## Ba2BiLiSe in P6_3/mmc
DFT (r2SCAN) results
calculated band gap: 1.02 eV

## Cl6Nb2Zr in P-1, H_i center
the study of a defect (r2SCAN+rVV10, against HSE06's band edges) results
defect's formation energy in mid-gap, under the growth that favours it: 0.74 eV

## La5In3O in I4/mcm
DFT (r2SCAN) results
volume: 30.9 Å³ per atom

## Pd3Te2(110) slab in Cmcm
DFT (r2SCAN) results
adsorption energy of H by r2SCAN: -0.18 eV
adsorption energy of CO by r2SCAN: -0.94 eV
adsorption energy of H less that of CO by r2SCAN: 0.76 eV

## AlGaTe2 in P-6m2
hybrid DFT (HSE06) results
calculated least direct gap: 1.68 eV
calculated band gap with spin-orbit coupling: 0.98 eV

## NaLaBiSb3O11 in P23
DFT (r2SCAN) results
formation energy: -1.95 eV per atom

## alpha-Ta2C in P-3m1, (01-13) surface
DFT (r2SCAN) results
work function: 4.07 eV

## Cd2FHO2 in R-3m
HSE06+D3 results
net magnetic moment: 0.00 μB per atom

## Sr7EuMg8O16 in Pm
r2SCAN0 results
calculated band gap: 3.14 eV

## AlAs4Ga2Tl in I-4
hybrid DFT (HSE06) results
calculated band gap: 0.88 eV

## Ti4W6O25 in I-4
r2SCAN+U results
density: 6.26 g/cm³
energy above competing phases: 44 meV/atom
states at Fermi level: 0.06 per eV per atom

## Cu2O11Ti5 in P-1
r2SCAN+U results
formation energy: -2.77 eV per atom

## AgRhSiY in Cmcm
DFT-PBEsol results
formation energy: -0.83 eV per atom

## CePt12(101) slab in I4/mmm
DFT-PBEsol results
surface energy: 1.52 J/m²

## RhIr6 in R-3, dilute Cu solute
DFT (r2SCAN) results
heat of solution of Cu: 0.37 eV
heat of solution of Cu at saturation: 0.37 eV
change of volume by one atom of Cu: -1.4 Å³
excess of the heat at saturation over that from the element: 0.00 eV

## CoMnTi(100) slab in Imma
DFT (r2SCAN) results
surface energy: 2.42 J/m²

## wurtzite-derived N3PZn2
DFT (r2SCAN) results
net magnetic moment: 0.00 μB per atom

## Al2CaO6Th in R32
DFT (r2SCAN) results
formation energy: -3.56 eV per atom

## BiInSe3 in R3m
r2SCAN+rVV10 results
density: 6.83 g/cm³
energy above competing phases: 4 meV/atom
cohesive energy: 3.19 eV/atom

## Ba6In2O9 in I4/m
an optimally tuned hybrid (PBE-based) results
tuned share of exact exchange at short range: 22.6 %
spread of the Wannier function that it's tuned on: 1.83 Å²

## Ag2S4SiSr in I222
hybrid DFT (HSE06) results
strongest Raman line above 50 cm⁻¹ in HSE06: 400 cm⁻¹
scattering efficiency of the strongest Raman line above 50 cm⁻¹ in HSE06: 515.4 10⁻⁹ per cm and steradian
scattering efficiency of all the Raman lines above 50 cm⁻¹, longitudinal ones aside, in HSE06: 993.2 10⁻⁹ per cm and steradian
share of the strongest Raman line in the spectrum's area, in HSE06: 52 %
highest vibration at Γ, without the longitudinal shift, in HSE06: 523 cm⁻¹

## Cu10Li12Te11 in P1
r2SCAN+rVV10 results
net magnetic moment: 0.00 μB per atom

## Sc8GeTe12 in P-3m1
r2SCAN+rVV10 results
mean surface energy of the equilibrium shape: 0.39 J/m²
share of the equilibrium shape on its main form of face: 45 %
flatness of the equilibrium shape: 2.43
elongation of the equilibrium shape: 1
sphericity of the equilibrium shape: 0.78
formation energy of a 5 nm particle: -1.136 eV per atom

## SrYSc4Ga2Si2S2 in Cmcm
DFT (r2SCAN) results
remark: the magnetic order is undecided
net magnetic moment: 0.02 μB per atom

## OsRuS4 in P2_1/c
rev-vdW-DF2 results
volume: 15.0 Å³ per atom

## Ga3Pt5(111) slab in Cmmm
DFT (r2SCAN) results
work function: 4.87 eV

## InS3Sb in R-3
r2SCAN+rVV10 results
formation energy: -0.46 eV per atom

## Ag3PdF2 in P-3m1
a learned potential, on a structure that the potential relaxed and DFT didn't results
volume by a learned potential, on a structure that it relaxed and DFT didn't: 13.97 Å³ per atom
formation energy by a learned potential, on a structure that it relaxed and DFT didn't: -0.616 eV per atom
energy above rivals by a learned potential, on a structure that it relaxed and DFT didn't: 103 meV per atom

## BaPb2As2 in R-3m
vdW-DF3-opt2 results
density: 7.30 g/cm³
energy above competing phases: -66 meV/atom

## CaCdF6Pb in P4/nmm
r2SCAN+rVV10 results
net magnetic moment: 0.00 μB per atom

## WMo2 in I4/mmm
DFT-PBEsol results
bulk modulus: 295 GPa

## BeFeNiSi in F-43m
DFT (r2SCAN) results
largest atomic moment: 1.18 μB
magnetisation: 0.00 T
size of the spin polarisation at Fermi level: 0.00 %
lead of parallel spins over the best other order: -77 meV per magnetic atom